1. C (Fd$\bar{3}$m, no. 227), nearest-neighbor H$_\text{i}$–B$_\text{C}$ pair, spin-polarized, total moment 1 μB at charge state -1 and 0 μB at charge state -2: r2SCAN (remark: the pair isn't bound at some charges; one charge would lose its carrier to a band) generalised configuration coordinate offset ΔQ between the -1 and -2 charge states 0.29 amu^½ Å, largest single-atom relaxation between charge states -1 and -2 0.07 Å